Within optB88-vdW//rev-vdW-DF2, the reaction IrCp(CO)2* → IrCp(CO)* + CO* on Ir(111) precovered with 1.2 (Cp) per nm² (1.61 nm² cell) (remark: the same calculation in rev-vdW-DF2 missed its lab check on clean surfaces' barriers; it binds differently on the clean surface) is found to have an energy of the transition state less that on the clean surface, both relative to the gas of 0.29 eV.
Within r²SCAN+rVV10//rev-vdW-DF2, the reaction HI* → H* + I* on Ru(0001) precovered with 2.9 tmm per nm² (1.02 nm² cell, tmm: trimethylenemethane) (remark: the same calculation in rev-vdW-DF2 missed its lab check on clean surfaces' barriers; the clean surface's value is doubtful; it binds differently on the clean surface) is found to have an energy of the transition state less that on the clean surface, both relative to the gas of 0.75 eV.
the reaction Rh(hfac)(CO)2* → Rh(hfac)(CO)* + CO* on Rh(111) precovered with 11.4 Al per nm² (1.57 nm² cell, hfac: hexafluoroacetylacetonate) was studied in RPBE//rev-vdW-DF2 (remark: the layer has a lower arrangement that the search missed; the surface itself rearranges; the search may have missed a lower arrangement of the layer; it binds differently on the clean surface), where its energy of the transition state less that on the clean surface, both relative to the gas equals -2.55 eV.
the loss of one O atom from adsorbed HCHO to the Mo(110) surface, leaving CH2* and O*, at a C6H6 precoverage of 1.7 per nm² (1.75 nm² cell) was studied in r²SCAN+rVV10//rev-vdW-DF2 (remark: the same calculation in rev-vdW-DF2 missed its lab check on clean surfaces' barriers; the clean surface's cell may differ in width), where its energy of the transition state less that on the clean surface, both relative to the gas equals 0.03 eV.